Formula & Symmetry & Case & Method & Remark & Result \\
\hline
clean W(100) & - & one impact of a neutral 25 eV He atom, impacting along the normal, in-plane distances 1.18 Å and 1.79 Å from two uppermost W atoms, at 0 K & r²SCAN molecular dynamics & one trajectory, not a mean & exit energy of the reflected He 7.10 eV; He energy retention on reflection 28.4 %; exit angle of the scattered He from the surface normal 20 degrees; He scattering angle on reflection (0 = undeflected) 160 degrees \\
AlN, layered hexagonal, buckling suppressed by constraint, cation-site dopants Ga (4.17%) and La (4.17%) & - & fully relaxed Al$_{44}$Ga$_{2}$La$_{2}$N$_{48}$ supercell, one special quasi-random structure & LDA & not checked against measurements & lattice constant a 3.318 Å; c-axis lattice parameter 4.214 Å \\
clean Ge(111)-2×2 with adatoms & - & reaction Sb(CH3)3(g) → Sb(CH3)2* + CH3* (dissociative adsorption; Sb(CH3)2 goes to the Ge adatom and CH3 to the Ge rest atom) at an adatom and the nearest rest atom (bare Ge and bare Ge), 1.66 nm² cell & HSE06-D3(BJ)//r²SCAN+rVV10 & r2SCAN+rVV10 missed its lab check on barriers; a higher saddle may lie on the way; a spin crossing wasn't calculated; its electronic state is in doubt & activation energy with respect to the adsorbed reactant 1.60 eV; transition-state energy relative to the separated reactants 0.41 eV; E$_{a}$,rev 2.28 eV; overall barrier height, largest energy difference between any state and a later, higher one 1.60 eV \\
hydroxylated (1$\bar{1}$02) surface of α-Al$_{2}$O$_{3}$, with terminal and bridging OH at 4.1 and 4.1 nm⁻² respectively & - & etch step *Al + *OH + HI(g) → *Al-I + H2O(g) (HI turning OH into H2O), A$_{cell}$ = 1.22 nm² & rev-vdW-DF2//r²SCAN+rVV10 & not checked against measurements; a better way to the gas may need less & desorption energy E$_{des}$ of the volatile product 1.33 eV \\
4H-SiC & No. 186 & nearest-neighbor Be$_{Si}$–B$_{Si}$ pair, 4H polytype, charge -1, on the Si site with 4 C at 1.89 to 1.90 Å, atom: Be with 3 C at 1.80 Å, part of the defect & PBEsol ΔSCF on r²SCAN geometries & such values missed their lab check, which had only other elements & Be 1s core-level binding energy shift relative to substitutional Be on the Si site in charge state -2 0.99 eV \\
near-interface O vacancy in a-SiO$_{2}$/β-Ga$_{2}$O$_{3}$($\bar{2}$01) & - & 1.7 Å into β-Ga$_{2}$O$_{3}$ from interface 1, site bonded to 3 Ga & r²SCAN & one site in one model; shallow levels aren't counted; a nearby site is lower; a lower state of another sort isn't counted & stable charge with the Fermi level at the VBM of β-Ga$_{2}$O$_{3}$ 2 e; stable charge with the Fermi level at the CBM of β-Ga$_{2}$O$_{3}$ 0.00 e \\
2H-AlN & - & nearest-neighbor S$_{N}$–Hf$_{Al}$ pair, charge 0, spin 1, about C3v symmetry, nucleus: Al with 4 N at 1.86 to 1.96 Å, 2.78 Å from the atom with the most spin, mean of 3 alike & HSE06 & the isotropic part lacks core polarization & ²⁷Al isotropic hyperfine coupling constant 4.60 MHz; axial part b of the aluminum-27 hyperfine interaction (A∥ = A$_{iso}$ + 2b) 0.44 MHz \\
amorphous In-Ga-Zn-O (In:Ga:Zn = 1:3:6) & - & O atom (bonded to 1 Ga and 2 Zn at 1.85 to 1.97 Å), melt-quench model no. 8, without defects & r²SCAN & such values missed their lab check; a learned potential made the glass & ¹⁷O quadrupolar coupling constant C_Q 5.34 MHz; electric-field-gradient (EFG) asymmetry η 0.46 \\